## moissanite-6H (silicon carbide)
GGA-PBE results
calculated bandgap: 2.03 eV
measured: band gap 2.86 eV (α (mainly 6H), 298 K)

## Ga5AlN6 in Cm, -3.6% uniaxial strain along [010]
HSE06@PBE results
calculated bandgap: 3.22 eV

## cubic hafnium silicate in F-43m, at 1.5 GPa
HSE06@PBE results
calculated bandgap: 6.43 eV
measured: HfSiO4 (amorphous) at ambient pressure: band gap 6.0 eV

## tetragonal ordered Rb0.6Na0.4Br in I4/mmm
HSE results
calculated bandgap: 4.96 eV

## monoclinic zirconium platinum sulfide ZrPtS4 in P2/m, -4.5% biaxial strain in the (100) plane
LDA results
calculated bandgap: 0.00 eV

## double perovskite Cs2AgInF6
GGA-PBEsol results
calculated bandgap: 1.93 eV

## InNbO4 in Cmmm, +2% biaxial strain in the (001) plane
GGA-PBE results
calculated bandgap: 1.97 eV

## cubic NiSiC in F-43m
LDA results
calculated bandgap: 0.00 eV

## AgAuS in Cmcm, -0.75% biaxial strain in the (001) plane
PBE0@PBE results
calculated bandgap: 1.82 eV

## wurtzite SiGe in P63mc, +2% biaxial strain in the (0001) plane
GGA-PBEsol results
remark: doubtful: the gap is so narrow that the bands may be crossed or inverted
calculated bandgap: 0.06 eV
measured: Si0.5Ge0.5 (alloy, amorphous): optical gap 1.43 eV (film, hydrogenated a-Si,Ge:H, about 50 at.% Ge, magnetron sputtered, Tauc plot)

## orthorhombic magnesium silicon nitride, +6.75% shear strain between [010] and [001]
HSE06+D3(BJ) results
calculated bandgap: 5.51 eV
measured: unstrained MgSiN2 (Pna21): band gap 5.6 eV (X-ray emission and absorption)

## wurtzite BeS in P63mc, at 5 GPa
GW (G₀W₀@LDA) results
calculated bandgap: 5.02 eV
measured: BeS (F-43m) at ambient pressure: band gap 5.5 eV

## cubic cadmium pyroarsenate in Fd-3m
GGA-PBEsol results
calculated bandgap: 0.00 eV

## rhombohedral CuBiNH in R3m
rev-vdW-DF2 results
calculated bandgap: 0.17 eV

## trigonal ordered W0.5Mo0.5Te2 in P-3m1, +1% biaxial strain in the (0001) plane
rev-vdW-DF2 results
calculated bandgap: 0.68 eV

## rhombohedral ordered MgS0.5Te0.5 in R3m
PBE0@PBE results
calculated bandgap: 2.93 eV